1. rhombohedral PbSn<sub>4</sub>S<sub>5</sub> (R-3m, #166): TM ΔH<sub>f</sub> -0.51 eV per atom
2. orthorhombic Mg<sub>2</sub>BeS<sub>2</sub>Te (Cmc2<sub>1</sub>, #36): PBEsol ΔH<sub>f</sub> -1.05 eV per atom